DFT results

Calculations on Mg2SiO4 [P-3m1, No. 164] with PBE0 yield a theoretical Eg (direct) of 7.337 eV. In the lab, Mg2SiO4 (forsterite, olivine, Pnma) shows a band gap of 8.8 eV (approximate).

Calculations on monoclinic NbAlO4 (ε_biax = -4.5% in the (001) plane) with SevenNet-l3i5 (machine-learned potential) yield a wavenumber of the lowest-lying optical phonon at the Brillouin zone centre (negative if imaginary) of 123.3 cm⁻¹.

With GGA-PBEsol, we obtain for wurtzite MgSe (under +3.6% shear between [0001] and [11-20]) a wavenumber of the lowest-lying optical phonon at the Brillouin zone centre (negative if imaginary) of 53.83 cm⁻¹, a mean electronic dielectric constant ε∞ of 4.732 and a directionally averaged long-wavelength refractive index of 2.175. In experiments on unstrained MgSe (rock salt, Fm-3m), the electronic permittivity is 5.9 and the refractive index is 2.44 (at 589 nm).

Calculations on orthorhombic CoMnSi (under +1.5% shear between [010] and [100]) with GGA-PBE yield a magnetic moment per atom of 1.16 Bohr magnetons per atom.

With DFT-LDA, we obtain for ordered Ba0.5Sr0.5NbO3 [Fm-3m, No. 225] (ε_biax = +0.5% in the (001) plane) a cell volume per atom of 13.0 Å³/atom.

Calculations on a two-dimensional (2D) nanosheet of ordered W0.25Mo0.75S0.25Se1.75 (under an in-plane biaxial strain of -1%) with r²SCAN yield a theoretical energy gap of 1.64 eV.

With GGA-PBEsol, we obtain for GaIn2ScO6 [R3, No. 146] ((0001) in-plane biaxial strain of +3%, no out-of-plane cell relaxation) an E(ε) − E(0) of 28.08 meV/atom and an average in-plane stress (tensile positive) of 11.90 GPa.

Calculations on InScSiGeO7 [P1, No. 1] with GLLB-SC (remark: doubtful) yield a hole conductivity effective mass (directional harmonic mean) of 2.293 mₑ.